DFT results

[RPBE//rev-vdW-DF2] O3* → O2* + O* on Rh(211) with 1.7 hfac ligands per nm² preadsorbed, 1.78 nm² cell, hfac: hexafluoroacetylacetonate (remark: not checked against measurements; it may split as it lands; the layer has a lower arrangement that the search missed; the search may have missed a lower arrangement of the layer): reaction energy at infinite separation of the adsorbed species = -2.39 eV